CaCoN (P42/mmc), (001) surface, ending in half a plane of Ca over CoN
functional: r²SCAN
remark: The ionisation energy lies outside the usual range, so it may be wrong
moment within spheres of topmost atoms (Co): 1.46 μB

zinc-blende beryllium telluride, O substitutional on Te (O_Te)
functional: r2SCAN with HSE06 band edges
emission width at 300 K (electron capture at charge -1): 0.36 eV

Cu2MgSiSe4 (No. 31), N substitutional on Se (N_Se), site 2a at 0 0.7 0.34
functional: HSE
remark: further charges may be stable
zero phonon line (electron capture at charge 0): 1.82 eV
relaxation energy (electron capture at charge 0): 0.16 eV
mean phonon energy (electron capture at charge 0): 54 meV
classical barrier to nonradiative capture (electron capture at charge 0): 4.41 eV
emission peak if radiative (electron capture at charge 0): 1.66 eV
emission width at 300 K (electron capture at charge 0): 0.24 eV

bixbyite In2O3 (Ia-3), Se on O's site
functional: HSE
remark: further charges may be stable
transition level above valence band (+4/+2): 1.09 eV
transition level below conduction band (+4/+2): 1.51 eV
transition level above valence band (+2/0): 1.65 eV
transition level below conduction band (+2/0): 0.94 eV